the reaction Al(CH3)3Cl* → Al(CH3)2Cl* + CH3* on Al/Cu-terminated η2-CuAl(001) (axes b < c < a) by harmonic transition-state theory on RPBE//rev-vdW-DF2 (remark: further bonds break past the saddle) → 200 °C forward rate constant, log10(k/s⁻¹) 7.6, 300 °C forward rate constant, log10(k/s⁻¹) 8.3, 400 °C forward rate constant, log10(k/s⁻¹) 8.8, log10(k<sub>rev</sub>/s⁻¹) at 300 °C, per site at unit coverages 2.8
the reaction Ru(acac)3* → Ru(CH3C(O)CHC(CH2)O)(acac)2* + H* on Ru(10-15) precovered with 1.2 acac per nm², 1.69 nm² cell, acac: acetylacetonate by harmonic transition-state theory on rev-vdW-DF2 (remark: this method missed its lab check on clean surfaces' barriers; may be too fast, as any rise to the separated fragments isn't counted) → 200 °C forward rate constant, log10(k/s⁻¹) 11.1, 300 °C forward rate constant, log10(k/s⁻¹) 11.4, 400 °C forward rate constant, log10(k/s⁻¹) 11.6, log10(s<sub>r</sub>) at 300 °C, with s<sub>r</sub> the reactive sticking coefficient without blocking by the layer 0.0
the reaction Al(C2H5)Br* → Al(C2H5)* + Br* on Al-terminated D023-ZrAl3(110) by harmonic transition-state theory on RPBE//rev-vdW-DF2 → 200 °C forward rate constant, log10(k/s⁻¹) 11.9, 300 °C forward rate constant, log10(k/s⁻¹) 12.0, 400 °C forward rate constant, log10(k/s⁻¹) 12.1, log10(k<sub>rev</sub>/s⁻¹) at 300 °C, per site at unit coverages 10.5
CHCHCCHCHCHCCO(ads) → CHCHCCHCHCHC(ads) + CO(ads) on Rh(100) by harmonic transition-state theory on RPBE//rev-vdW-DF2 → 200 °C forward rate constant, log10(k/s⁻¹) 6.7, 300 °C forward rate constant, log10(k/s⁻¹) 7.9, 400 °C forward rate constant, log10(k/s⁻¹) 8.7, log10(k<sub>rev</sub>/s⁻¹) at 300 °C, per site at unit coverages 0.3